1. ordered Si₂.₅Ge₀.₅C₂ (space group Imm2), -0.75% isotropic strain within the (001) plane: DFT (PBEsol) volume per atom 11.8 A^3/atom